Calculated properties

Ag5Au3Sn4O12 in P-62m, wavelength: 633, thickness: 10 by r2SCAN, for the best-conducting or the mean polarisation => lowest plasmon resonance energy (max-conductivity or avg. polarization) 0.52 eV